With DFT (PBEsol), we obtain for Co$_2$NiSi$_3$P$_6$ in C2 (at 4 gigapascals) a lowest optical phonon at the zone centre (negative if imaginary) of 41.53 cm⁻¹.

With r2SCAN meta-GGA, we obtain for CsKBe$_2$Br$_6$ in Cm a lowest optical phonon at the zone centre (negative if imaginary) of 11.31 cm⁻¹, a mean electronic relative permittivity of 2.756 and a long-wavelength refractive index (mean over directions) of 1.660.

Calculations on zinc silicon nitride in R$\bar{3}$m with DFT-LDA yield a hole mass (harmonic mean over directions) of 0.668 m_e.

Calculations on WNb5 in C2/m with WC yield a calculated band gap of 0.00 eV.